DFT (PBEsol) predicts that neutral V_Se (site 3 of 4) in ordered Sn₀.₅Ge₀.₅Se₂ in Pc, #7 (36 atoms per supercell, pure elements as reference) (remark: doubtful: it relaxed to a cell whose proportions differ from the given one's by over 8%) has a formation energy E_f of 1.00 eV.
DFT (PBEsol) gives a neutral As vacancy (next to 4 B) in Ga2AlB2As5 in R3m (30-atom cell, from the pure elements) (remark: doubtful) a formation energy E_f of 4.08 eV.
hybrid DFT (HSE06) gives a neutral Ar interstitial in Sr2MgIn7 in P-4m2 (30-atom cell, from the pure elements) (remark: doubtful: it includes the strain energy of another functional's geometry) a formation energy E_f of 3.18 eV.
DFT (PBEsol) predicts that a neutral Ga vacancy (6-fold site) in MnFe6Ga6 in Immm (26-atom cell, from the pure elements) has a formation energy E_f of 2.34 eV.